Computed values

| Formula | Symmetry | Case | Theory | Remark | Result |
|---|---|---|---|---|---|
| intermetallic CuAl | C2/m | Cl interstitial (Cl_i), displacing one copper atom from its site, cell setting with β = 125° | r²SCAN | - | Δr(Cl, nearest ideal Cu site) 1.28 Å |
| (10-10) LaCl3 surface | - | reaction La(Me2amd)* + 2 Cl* → La vacancy + LaCl2(Me2amd)(g) (Me2amd = N,N'-dimethylacetamidinate) at a top La atom (originally bonded to 8 Cl), 1.96 nm^2 surface supercell | rev-vdW-DF2//r2SCAN+rVV10 | not checked against measurements | desorption energy (E_des) of the etch product 4.14 eV |
| dissociation of adsorbed SiH3N(CH3)2 into adsorbed N(CH3)2 and SiH3 on the Si-terminated (111) surface of C54 TiSi2 carrying 1.7 C6H6 per nm² | - | cell cross-section 1.82 nm^2 | harmonic transition-state theory on r2SCAN+rVV10//rev-vdW-DF2 | the same calculation in rev-vdW-DF2 missed its lab check on clean surfaces' barriers; the barrier may be too high, as the path starts above the reactants' lowest state; any barrier to entering the layer is left out; may be too fast, as any rise to the separated fragments isn't counted | log10 γ (reaction probability per gas-phase collision with the surface, no blocking by the layer, 300 °C) -0.3 |
| zinc-blende SiGe | F-43m | P on Ge's site next to interstitial O, an ordered alloy, charge -1, C2v symmetry, local vibrational mode: the 7th highest of 8, in a phonon gap | r²SCAN | its lab check passed, but had no case like this | vibrational frequency in the harmonic approximation 270 cm-1; harmonic wavenumber after ¹⁶O → ¹⁸O isotopic substitution of the defect's oxygen 269 cm-1 |
| 2H-WSe2:Cl (P63/mmc, 6.25% Se-site substitution, [Cl] = 2.0×10²¹ cm⁻³) | - | bulk layered host at its undoped r2SCAN+rVV10 lattice constants, regularly spaced neutral dopants, without spin-orbit effects | TASK on r2SCAN+rVV10 geometries | the same calculation in HSE06 missed its lab check | c-axis electron conductivity mass of the pristine host under equivalent rigid-band n-type doping 0.894 m₀; m_opt,⊥c (undoped host, RBA, matched electron concentration) 0.561 m₀ |
| silicon(IV) oxide | P3121 | cleavage on the (11-20) plane, α-quartz, corrugated cleavage surfaces interlocking by 1.41 Å, both O-terminated | PBEsol on rescaled r2SCAN geometries | not checked against measurements; may be of another magnetic state; may depend on the slab's thickness; the slab may have begun to change phase, so it may depend on the thickness; the clean faces are a reconstruction, which may need heat to form | relaxed cleavage energy (sum over both faces, 1×1 cell) 2.61 J m-2 |
| the reaction Cu(hfac)2(g) + 4 Al(CH3)3(g) → CuAl2(s) + 2 Al(hfac)(CH3)2(g) + 8/3 CH3CCH(g) + 20/3 H2(g) | - | hfac: hexafluoroacetylacetonate | r2SCAN+rVV10//rev-vdW-DF2 | this method missed its lab check, putting depositions too far uphill | reaction energy without zero-point or thermal corrections 2.98 eV; ΔrG at 200 °C, pi = 1 bar for every gas -1.11 eV; ΔrG at 300 °C, pi = 1 bar for every gas -1.74 eV; ΔrG at 400 °C, pi = 1 bar for every gas -2.39 eV |
| amorphous In-Ga-Zn oxide (In:Ga:Zn = 2:3:1) | - | Ga atom (bonded to 4 O; 2.55 Å from the defect) at interstitial H (charge -1; as a hydroxyl; nearest metals Zn at 2.3 Å, Ga at 2.5 Å, In at 2.7 Å, In at 3.0 Å and Ga at 3.1 Å) | r²SCAN | such values missed their lab check; a learned potential made the glass; it may ionize in a larger cell; metals trap two of the electrons, and in HSE06 such forms are almost never as stable as charge +1; includes a lasting rearrangement of the glass | ⁷¹Ga QCC (C_Q) 13.2 MHz; asymmetry ηQ of the quadrupole coupling tensor 0.27 |
| the aqueous cleavage of the Ta-O bond of TaO(OH)2-OTaO(OH)2 (a cluster model of Ta2O5) by F⁻ | - | no further explicit waters, etchant at 1 mol/L, a path on which the metal first binds the new group | ωB97M-V/SMD//B3LYP-D4 | this method missed its lab check; includes the metal's uptake of water; the metal may hold too few waters; with so few waters the separated reactants lie too high, so the etchant seems too reactive; forms with a further bridge, which can be much lower, were left out | relative Gibbs energy of the pre-reactive complex (25 °C, separated reactants as zero) -49.9 kJ/mol; first transition-state free energy referenced to the reactants at infinite separation (tantalum–fluorine bond formation, 25 °C) -40.0 kJ/mol; intermediate free energy referenced to the free reactants (bond not yet broken, entering group other than water bonded to the metal, 25 °C) -120.0 kJ/mol; ΔG(isolated reactants → transition state 2) for cleavage of the Ta–O bond at 25 °C -37.1 kJ/mol; G(product complex) − G(separated reactants) at 25 °C -39.1 kJ/mol |
| clean β-Ga2O3 (010) surface | - | ordered monolayer of the phosphonic acid C4H11O3P (R-PO(OH)2 → RPO3H* + H*, R = butyl, H* on a surface anion) | r2SCAN+rVV10 on rev-vdW-DF2 geometries | not checked against measurements; the uncoated surface has a lower, rebuilt form; a small difference, which magnifies errors; at one density or more, protons moved, so the layer isn't quite the equation's product; at one density or more, includes a rearrangement of the surface | reaction energy per additional molecule as coverage goes from 1.46 to 2.91 nm⁻² (negative if favourable) -4.0 eV; reaction energy per additional molecule as coverage goes from 2.91 to 4.37 nm⁻² (negative if favourable) -2.7 eV |
| intermediate in the aqueous cleavage of the Si-C bond of Si(OH)F2-CH2SiH3 (a cluster model of SiC or SiCO) by water (helped by ethylenediamine) | - | 3 further explicit waters, etchant at 1 mol/L, associative path; at this point: adduct | B3LYP-D4/C-PCM | - | distance between the central Si and the leaving C 1.877 Å |
| boron nitride | F-43m | complex formed by a substitutional Be impurity at the B site and a substitutional Be impurity at the B site (Be_B–Be_B), charge 0, atom: N with 3 B at 1.52 to 1.54 Å and 1 Be at 1.62 Å, 1.6 Å from the defect | r2SCAN ΔSCF | such values missed their lab check; the ground state's spin is unsure; less sure, as charge may have moved towards the hole | EB(N 1s) − EB(N 1s, perfect crystal) -1.20 eV; final-state term of the N 1s CLS (referenced to the defect-free bulk) 0.01 eV |